Calculated properties

tetragonal La$_2$OSn [P4/nmm]; DFT-HSE06; atomic volume: 26 A^3/atom
monoclinic AuBiTl$_3$ [C2/m]; DFT-r2SCAN; atomic volume: 29 A^3/atom
rhombohedral C$_2$HfNb [R-3m]; the bands' velocities (r²SCAN, with PBEsol's spin-orbit correction); ω$_p$ (r2SCAN + SOC correction, if any): 5.83 eV
Ge4Se3S [P-1]; AMSET without the carriers' screening of phonons (r²SCAN's bands fitted to HSE06's, with spin-orbit coupling); polar optical phonon (POP) fraction of intrinsic electron scattering at room temperature: 85 %; best-to-worst-axis S²σ ratio at room temperature from AMSET, at the electron concentration that maximizes the best-axis S²σ: 2.5; peak n-type thermoelectric power factor S²σ at room temperature along the most favorable axis, from AMSET: 59.0 μW/(cm K²); electrical conductivity σ calculated with AMSET for 10¹⁹ cm⁻³ electron doping at room temperature: 214 S/cm; AMSET-calculated mobility at room temperature for an electron concentration of 10¹⁹ cm⁻³: 134 cm² V⁻¹ s⁻¹
tetragonal MgO$_6$OsSr$_2$ [I4/m]; DFT-r2SCAN; highest magnetic moment on any atom: 0.91 μB; saturation magnetic polarisation J$_s$: 0.19 T; modulus of the electron spin polarization P(E$_F$): 100 %; energy by which FM order is favored over the best competing order: 33 meV per magnetic atom
CuInTe2 [I-42d]; HSEsol; net magnetic moment μ: 0.0 μ_B/atom
(10-12) zirconium sulfocarbide MAX phase surface [P6$_3$/mmc]; DFT-PBEsol; E$_{surf}$: 2.2 J m-2
Mg2MnF6 [P-31m]; r²SCAN+U (remark: the magnetic order is undecided); net magnetic moment μ: 0.0 μ_B/atom
triclinic FeVO$_4$·H$_2$O [P-1]; r²SCAN+U; modulus of rigidity: 41 GPa; Young's modulus: 102 GPa
NbPtSi [Pnma]; DFT-r2SCAN; net magnetic moment μ: 0.0 μ_B/atom
InCu4Dy [F-43m, No. 216]; DFT-r2SCAN; density: 9.59 g/cc; decomposition energy (negative if stable): -35 meV per atom; D(E$_F$): 0.04 per eV per atom
tetragonal Chinese purple [I4/mmm]; DFT-r2SCAN; modulus of rigidity: 32 GPa; Young's modulus: 84 GPa